| Compound | System | Method | Remark | Result |
|---|---|---|---|---|
| gaseous Ru(OH)3 | name: trihydroxoruthenium | B2GP-PLYP-D3(BJ)//ωB97X-D3(BJ) | not checked against measurements; a ground state's spin is unsure | adiabatic electron affinity 1.44 eV; anion vertical detachment energy 1.50 eV |
| gaseous C2F5I | name: pentafluoroiodoethane | CCSD(T)//ωB97X-D3(BJ) | not checked against measurements | adiabatic electron affinity 1.33 eV |